Simulation summary

PET-OMAD, anharmonic (SCPH), on a structure that the potential relaxed and DFT didn't gives Ca$_4$Ta$_6$O$_{19}$ in I23 (temperature: 300) an anharmonicity σ, without zero-point motion, at 300 K by SCPH in a learned potential of 0.25. PET-OMAD, anharmonic (SCPH), on a structure that the potential relaxed and DFT didn't gives Sc$_2$Se$_2$S in C2/m (temperature: 300) an anharmonicity σ, without zero-point motion, at 300 K by SCPH in a learned potential of 0.26.